DFT results

With LDA, we obtain for the (010) surface of Pt2Mo-type VNi2 (Immm) (3.5 Å film) a density of states within about 0.2 eV of the Fermi level of 2.105 states/eV per atom. Calculations on a film, in (001) orientation, of AuGa (about 10 Å thick, with Zn for the outermost Ga) with revPBE (remark: doubtful) yield a density of states within about 0.2 eV of the Fermi level of 0.336 states/eV per atom. With rSCAN, we obtain for a film, in (100) orientation, of tungsten monophosphide (about 8 Å thick, with Bi for the outermost P) a density of states within about 0.2 eV of the Fermi level of 0.483 states/eV per atom. Calculations on trigonal Si$_3$CGe$_2$ (P3m1, trigonal) with GGA-PBE yield a density of states within about 0.2 eV of the Fermi level of 0.130 states/eV per atom.